DFT results

Task: estimate the PBEsol result for Al2 Ba1 (space group #227).
Answer: bulk modulus B 47 GPa

Q: What does LDA give for a sheet of GeS?
A: The electron effective mass m* is 0.17 m_e.

Q: What does PBEsol give for C1 Si7 (space group #156) (at p = 6 GPa)?
A: The relative volume change is -5.315 %.

Q: What does PBEsol give for S2 Se1 Zn3 (space group #146)?
A: The hole effective mass (harmonic mean over directions) is 0.363 m_e.

Q: What does rev-vdW-DF2 give for Cr1 Cu1 I1 N1 (space group #160) (remark: not the ground state)?
A: The enthalpy of formation is 0.1 eV per atom.

Task: estimate the revPBE result for Co1 Cu1 Ti2 (space group #123) (-2% [100] uniaxial strain).
Answer: theoretical band-gap energy 0.0 eV

Q: What does PBE give for Al5 As1 P4 (space group #44)?
A: The enthalpy of formation is -0.6 eV per atom.

Q: What does PBEsol give for O3 Sn1 Zr1 (space group #160) (biaxially strained by +1% in the (0001) plane)?
A: The theoretical band-gap energy is 2.6 eV.

Task: estimate the PBEsol result for perovskite YGaO₃.
Answer: εs 20

Q: What does PBE give for Ag1 Li2 Nb1 O4 (space group #187) (at p = 12 GPa)?
A: The average volume per atom is 12 A^3/atom.

Task: estimate the MACE-MPA-0 (machine-learned potential) result for C1 Ge3 (space group #156).
Answer: average volume per atom 17 A^3/atom

In experiments on unstrained KO3Br (R3m), the density is 3.27 g/cm³.
Task: estimate the PBE result for KO3Br (space group R3m) (+1.6% uniaxial strain along [1-100]).
Answer: ρ 2.970 g/cc, average nearest-neighbor distance 1.930 angstrom, shortest Br nearest-neighbour distance 1.691 angstrom, maximum first-shell bond length around bromine 1.693 angstrom and average transverse strain -0.489 %